Calculated properties

When the reaction MoH2Cp2* + H* → MoHCp2* + H2* on Mo(321) is calculated with RPBE//rev-vdW-DF2 (remark: this method puts whole depositions too far uphill), the reaction energy at infinite separation of the adsorbed species is 0.27 eV.

We ran RPBE//rev-vdW-DF2 on splitting of SiH(CH3)3* into co-products SiH(CH3)2* and CH3* on the (0001) face of cobalt (remark: it probably has a faster way to split; the reactant is unbound in this method, so this means little) and found that its activation barrier relative to the adsorbed reactant is 2.08 eV.

We ran rev-vdW-DF2 on the reaction CHCHO* → HCO* + CH* on Rh(111) (remark: not checked against measurements) and found that its reaction energy at infinite separation of the adsorbed species is -0.35 eV.

When an O atom (bonded to 2 Ga and 2 Zn; to 2 Ga and 1 Zn without the defect; 2.56 Å from the defect) at an O vacancy holding one H (charge +1; as H on metal; the missing O was bonded to 1 In and 2 Ga; nearest metals Ga at 1.8 Å, Ga at 2.0 Å, In at 2.5 Å, In at 3.2 Å and Zn at 3.2 Å) in amorphous InGaZnO4 (cooled at 270 K/ps) is calculated with r2SCAN (remark: not checked against measurements; a learned potential made the glass; includes a lasting rearrangement of the glass; without the cell's charged background, about 0.2 eV higher per unit of positive charge; with the core hole its sign may differ), the initial-state contribution to the O 1s binding energy shift from the average over O atoms in the defect-free film is 0.14 eV and the initial-state O 1s core-level binding energy shift relative to the same atom in the defect-free structure is 0.55 eV.

When the carbon-platinum pair (C_i–Pt_Si) in diamond cubic Si (#227) (charge +1, spin 1/2, about Cs symmetry, nucleus: Si with 1 C at 1.81 Å and 3 Si at 2.34 to 2.39 Å, 1.81 Å from the atom with the most spin) is calculated with r2SCAN on HSE06 geometries, the spin density integrated over the atom's Voronoi cell is 0.006 electrons.

When the gas-phase ion-pair formation e⁻ + HNEtMe → NEtMe⁺ (rearranged) + H⁻ + e⁻ (parent molecule: ethylmethylamine) is calculated with CCSD(T)//ωB97X-D3(BJ) (remark: not checked against measurements), the 0 K thermochemical threshold energy is 8.45 eV.

When nitrogen in an interstitial position (N_i) in monoclinic Ga2O3 (charge +2, spin 1/2, about C1 symmetry, nucleus: Ga with 4 O at 1.83 to 1.89 Å, 2.86 Å from the atom with the most spin) is calculated with HSE06 (remark: the isotropic part lacks core polarization), the A_iso(⁶⁹Ga) is -8.41 MHz and the dipolar hyperfine coupling T(⁶⁹Ga) (A∥ = A_iso + 2T) is 0.97 MHz.

We ran HSE06 on r2SCAN geometries on an O atom (bonded to 1 In, 1 Ga and 2 Zn at 1.83 to 2.17 Å) in amorphous 4:1:1 indium-gallium-zinc oxide (defect-free, quenched sample 2) (remark: such values missed their lab check; a learned potential made the glass) and found that its nuclear quadrupole coupling constant C_Q of ¹⁷O is -2.59 MHz.

We ran ωB97X-D3(BJ) on gaseous RuO3(OSi(OSiH3)3)(OH) (remark: a species has a lower, rearranged form) and found that its molecular dipole moment is 0.40 D.

We ran r2SCAN+rVV10 on bixbyite-type In2O3(111) with 1.7 HBr per nm² adsorbed on the clean surface (1.78 nm² cell) and found that its Bader charge state (average net charge) of newly added Br attached to 2 In is -0.63 e and its d(Br-In), mean for added Br bonded to 2 In is 2.859 Å.

When an ordered monolayer of the carboxylic acid C19H38O2 (R-COOH → RCOO* + H*, R = octadecyl, H* on a surface anion) on bare (-111)-oriented monoclinic ZrO2 surface is calculated with r2SCAN+rVV10 on rev-vdW-DF2 geometries (remark: this kind of calculation missed its lab check), the energetically most favourable coverage on a per-molecule basis, of 2.25 and 4.51 is 2.25 molecules/nm².

We ran rev-vdW-DF2 on HCl on the bare iridium (111) surface (coverage 0.98 per nm², reacted: split into Cl (on Ir) and H (on Ir), 1 Cl-H bond opened) (remark: the same calculation in r2SCAN+rVV10 missed its lab check; other products may be lower) and found that its adsorption energy with surface reaction, referenced to the gas-phase molecule (exothermic negative) is -1.29 eV.

We ran ωB97M-V/SMD//B3LYP-D4 on the breaking of the In-O bond in a cluster model of In2O3, InF2(H2O)-OIn(OH)2(H2O), on reaction with HF2⁻ in the aqueous phase (3 further explicit waters, etchant at 1 mol/L, a path on which the metal first binds the new group) (remark: this method missed its lab check; the metal has fewer neighbors than in many solids, so may react far more easily than its film; the metal may hold too few waters; ωB97M-V's barriers on metals are below measured ones; forms with a further bridge, which can be much lower, were left out) and found that its ΔG‡(25 °C, largest rise from reactants or any earlier minimum) is 50.5 kJ/mol and its log10 of the Eyring rate constant per bond (s⁻¹) at 25 °C and 1 M etchant is 4.0.

We ran transition-state theory on rev-vdW-DF2//r2SCAN+rVV10 on diethyl sulfide adsorbed on amorphous Si3N4 film surface with NH2 and NH site densities of 4.3 and 4.3 nm⁻², respectively (1.16 nm² cell) (remark: not checked against measurements; one patch of a glass that a learned potential made; the slab has a lower form) and found that its Arrhenius desorption activation energy of the intact molecule at 250 °C is 0.48 eV, its log10(k_des/s⁻¹) for molecular desorption at 150 °C is 10.5, its log10(k_des/s⁻¹) for molecular desorption at 250 °C is 11.6, its log10(k_des/s⁻¹) for molecular desorption at 350 °C is 12.4 and its log10(k_des/s⁻¹) for molecular desorption at 450 °C is 12.9.

When amorphous indium-gallium-magnesium oxide with a cation ratio of In:Ga:Mg = 1:1:1 is calculated with r2SCAN (remark: a learned potential made the glass; not checked against measurements), the share of Mg atoms that are 4-coordinate is 21 %, the share of Mg atoms that are 5-coordinate is 61 % and the share of Mg atoms that are 6-coordinate is 18 %.

We ran r2SCAN with a full core hole on an O atom (of a hydroxyl; neighbours Zn at 1.98 Å (which has 4 O), Zn at 2.09 Å (4 O), Zn at 2.13 Å (5 O); H at 1.026 Å; 1.03 Å from the defect) at interstitial H (charge +1; as a hydroxyl; nearest metals Zn at 2.3 Å, Zn at 2.3 Å, Zn at 2.5 Å, Zn at 2.5 Å and In at 2.6 Å) in amorphous oxide of In and Zn in the atomic ratio 1:3 (1 eV broadening, energy scale calibrated to ZnO's measured peak) (remark: such values missed their lab check; a learned potential made the glass) and found that its O K-edge onset energy (σ = 0.25 Mb) is 533.46 eV, its intensity-weighted mean energy of the O K-edge absorption (528–548 eV) is 539.35 eV and its position of the only O K-edge absorption peak is 539.6 eV.